DFT results

amorphous oxide with a metal composition of In:Ga:Zn = 1:2:1, O atom (bonded to 2 Ga and 1 Zn; to 2 Ga and 2 Zn without the defect; 2.82 Å from the defect) at an O vacancy holding one H (charge -1; as H on metal; the missing O was bonded to 1 In, 1 Ga and 1 Zn; nearest metals Ga at 1.6 Å, Zn at 1.7 Å, In at 2.5 Å, Zn at 3.2 Å and Ga at 3.2 Å)
functional: LAK on r²SCAN geometries
remark: such values missed their lab check; a learned potential made the glass; metals trap two of the electrons, and in HSE06 such forms are almost never as stable as charge +1
nuclear quadrupole coupling constant C_Q of ¹⁷O: 4.23 MHz

amorphous oxide with a metal composition of In:Ga:Zn = 3:2:1, O atom (bonded to 1 In and 2 Ga; 3.96 Å from the defect) at interstitial H (charge +1; as a hydroxyl; nearest metals Zn at 2.3 Å, In at 2.4 Å, In at 2.6 Å, In at 2.7 Å and In at 3.5 Å)
functional: r²SCAN
remark: such values missed their lab check; a learned potential made the glass
nuclear quadrupole coupling constant C_Q of ¹⁷O: 5.30 MHz
quadrupolar asymmetry: 0.67

amorphous In-Ga-Zn oxide (In:Ga:Zn = 2:3:1), O atom (bonded to 2 In and 1 Ga at 1.81 to 2.18 Å), defect-free, quenched sample 8
functional: r²SCAN
remark: such values missed their lab check; a learned potential made the glass
nuclear quadrupole coupling constant C_Q of ¹⁷O: 5.52 MHz
quadrupolar asymmetry: 0.31

amorphous In-Ga-O with In:Ga = 2:1, O atom (bonded to 2 In and 1 Ga; 3.05 Å from the defect) at interstitial H (charge +1; as a hydroxyl; nearest metals In at 2.5 Å, Ga at 2.6 Å, In at 2.6 Å, Ga at 2.8 Å and In at 2.8 Å)
functional: LAK on r²SCAN geometries
remark: such values missed their lab check; a learned potential made the glass
nuclear quadrupole coupling constant C_Q of ¹⁷O: 4.39 MHz

amorphous Ga-Zn-O with Ga:Zn = 2:1, O atom (bonded to 2 Ga and 1 Zn; 2.54 Å from the defect) at interstitial H (charge -1; as a hydroxyl; nearest metals Ga at 2.3 Å, Zn at 2.4 Å, Ga at 2.5 Å, Ga at 2.5 Å and Zn at 2.7 Å)
functional: HSE06 on r²SCAN geometries
remark: such values missed their lab check; a learned potential made the glass; metals trap two of the electrons; includes a lasting rearrangement of the glass
nuclear quadrupole coupling constant C_Q of ¹⁷O: 5.44 MHz

amorphous In-Ga-Zn oxide (In:Ga:Zn = 1:4:1), O atom (bonded to 3 Ga; 3.80 Å from the defect) at an O vacancy (charge 0; the missing O was bonded to 1 In and 3 Ga; nearest metals Ga at 1.5 Å, Ga at 2.0 Å, Ga at 2.4 Å, In at 2.5 Å and Ga at 3.2 Å)
functional: LAK on r²SCAN geometries
remark: such values missed their lab check; a learned potential made the glass
nuclear quadrupole coupling constant C_Q of ¹⁷O: 4.13 MHz

amorphous InGaZnO4, O atom (bonded to 1 In, 1 Ga and 2 Zn; to 1 In, 1 Ga and 1 Zn without the defect; 3.24 Å from the defect) at an O vacancy with one H 2.1 Å away (charge -1; as H on metal; the missing O was bonded to 1 Ga and 2 Zn; the metals nearest to the vacant site are Zn at 1.4 Å, Ga at 1.6 Å, Zn at 2.8 Å, Zn at 3.4 Å and Zn at 3.6 Å)
functional: HSE06 on r²SCAN geometries
remark: such values missed their lab check; a learned potential made the glass; metals trap two of the electrons, and in HSE06 such forms are almost never as stable as charge +1
nuclear quadrupole coupling constant C_Q of ¹⁷O: -2.68 MHz